DFT results

| Formula | Case | Functional | Remark | Average energy of the spin-majority Ce d-derived level within the conduction band, referenced to the valence-band maximum [eV] | Bottom edge of the Ce d level (majority spin) in the CB relative to the VBM [eV] | Upper edge of the majority-spin Ce d band in the conduction band, above the VBM [eV] | Occupancy of the Ce d level in the conduction band, majority spin [%] | Fraction on Ce of the Ce d level in the majority-spin conduction band [%] |
|---|---|---|---|---|---|---|---|---|
| MgZnO₂ (Pmc2₁) containing 6.6×10²⁰ cm⁻³ Ce dopants on Zn sites (Ce occupancy of 3.12% of the Zn sites) | long-range-ordered alloy, regularly spaced neutral dopants, constrained to the pristine r2SCAN cell, no SO coupling | r2SCAN | not checked against measurements; its carriers are neither clearly free nor bound | 6.04 | 5.95 | 6.16 | 0.0 | 45 |